When PtZn3 (space group I4/mmm) is calculated with vdW-DF3-opt2, the density of states N(E) averaged over approximately E_F ± 0.4 eV is 0.235 states/eV per atom.
When Co2CuFe3Ir2 (space group P4/mmm) (superlattice, 2/2 stacking) is calculated with r²SCAN (remark: doubtful: it includes the strain energy of another functional's geometry), the ΔH_f is -0.1 eV/atom.
We ran MACE-MPA-0 (machine-learned potential) on Hf2IrNi2Sc2Zn (space group R3m) (superlattice, 4/4 stacking) and found that its Voigt–Reuss–Hill shear modulus is 43.79 GPa, its modulus of elasticity (Hill average) is 116.9 GPa, its VRH Poisson's ratio is 0.335, its longitudinal sound velocity v_l (polycrystalline) is 4.208 km/s, its isotropic aggregate V_S is 2.098 km/s and its Θ_D (elastic) is 271.8 K.
When Ge3Pt4SiZr4 (space group Pm) is calculated with DFT-LDA, the density of states N(E) averaged over approximately E_F ± 0.4 eV is 0.297 states/eV per atom.